We ran the study of a defect (r2SCAN+rVV10, along one configuration coordinate) on As on Se's site in Mg4CdSe5 [P3m1] and found that its defect emission linewidth (FWHM) at T = 300 K is 0.36 eV and its total Huang-Rhys (HR) factor of the defect centre is 13.6.

When a N-for-O substitution (N_O) in HfO4Sr2 [P42/ncm] is calculated with the study of a defect (r2SCAN, along one configuration coordinate), the defect emission linewidth (FWHM) at T = 300 K is 0.69 eV and the total Huang-Rhys (HR) factor of the defect centre is 25.6.

When a B-on-N antisite (B_N) in BN [F-43m] is calculated with the study of a defect (r2SCAN, along one configuration coordinate), the defect emission linewidth (FWHM) at T = 300 K is 0.71 eV and the total Huang-Rhys (HR) factor of the defect centre is 5.1.

We ran the study of a defect (r2SCAN, along one configuration coordinate) on an Ag-for-Zn substitution (Ag_Zn) in CaOSZn [P63mc] and found that its defect emission linewidth (FWHM) at T = 300 K is 0.42 eV and its total Huang-Rhys (HR) factor of the defect centre is 10.4.

When a Ti-for-Cu substitution (Ti_Cu) in Cu2GeHgS3Se [Cm] is calculated with the study of a defect (r2SCAN, along one configuration coordinate), the defect emission linewidth (FWHM) at T = 300 K is 0.26 eV and the total Huang-Rhys (HR) factor of the defect centre is 7.5.

When a Co-for-Ge substitution (Co_Ge) in ordered MgSn0.5Ge0.5P2 [I-4] is calculated with the study of a defect (r2SCAN, along one configuration coordinate), the defect emission linewidth (FWHM) at T = 300 K is 0.24 eV and the total Huang-Rhys (HR) factor of the defect centre is 5.9.

We ran the study of a defect (r2SCAN+rVV10, along one configuration coordinate) on As on S's site in SO2F2 [P41212] and found that its defect emission linewidth (FWHM) at T = 300 K is 0.63 eV and its total Huang-Rhys (HR) factor of the defect centre is 14.7.

When a Bi-for-S substitution (Bi_S) in ordered Hg0.4Cd0.6Se0.2S0.8 [I-4m2] is calculated with the study of a defect (r2SCAN+rVV10, along one configuration coordinate), the defect emission linewidth (FWHM) at T = 300 K is 0.29 eV and the total Huang-Rhys (HR) factor of the defect centre is 19.1.

When a Sn-for-Se substitution (Sn_Se) in MoSSe [P-3m1] is calculated with the study of a defect (r2SCAN+rVV10, along one configuration coordinate), the defect emission linewidth (FWHM) at T = 300 K is 0.19 eV and the total Huang-Rhys (HR) factor of the defect centre is 4.5.

We ran the study of a defect (r2SCAN+rVV10, along one configuration coordinate) on a Bi-for-Sn substitution (Bi_Sn) in ordered CdSn0.5Si0.5As2 [I-4] and found that its defect emission linewidth (FWHM) at T = 300 K is 0.18 eV and its total Huang-Rhys (HR) factor of the defect centre is 3.7.

We ran the study of a defect (r2SCAN, along one configuration coordinate) on a Co-for-In substitution (Co_In) in stannite CuInS4Zn2 and found that its defect emission linewidth (FWHM) at T = 300 K is 0.19 eV.

We ran the study of a defect (r2SCAN, along one configuration coordinate) on Fe on Al's site in wurtzite AlN [P63mc] and found that its defect emission linewidth (FWHM) at T = 300 K is 0.56 eV and its total Huang-Rhys (HR) factor of the defect centre is 7.4.